{"compound": "Ca2MgAu3", "space_group": "P-3m1", "method": "r2SCAN", "permittivity at 633 nm (ε1)": -12, "permittivity at 633 nm (ε2)": 8.7}
{"compound": "Sc4Ni3Ir", "space_group": "Pmmm", "method": "r2SCAN", "colour CIELAB (L*)": 66, "colour CIELAB (a*)": 8, "colour CIELAB (b*)": 1, "colour CIELAB (C*)": 8}